First-principles data

nitrogen on the oxygen site near the interface of a-Al2O3 on a-InGa3Zn2O8, at a depth of 2.5 Å in amorphous InGa3Zn2O8 from interface 1, with 2 Ga and 2 Zn nearest neighbors by HSE06 (remark: one site in one model; a metastable level; this method missed its lab check) => (0/-1) charge transition level above the VBM of amorphous InGa3Zn2O8 1.65 eV, (0/-1) charge transition level below the CBM of amorphous InGa3Zn2O8 1.21 eV, (0/-1) charge transition level above the VBM of amorphous Al2O3 1.40 eV, (0/-1) charge transition level below the CBM of amorphous Al2O3 4.03 eV